With LDA (VWN), we obtain for GeLi8 in No. 139 a calculated band gap of 0.0 eV.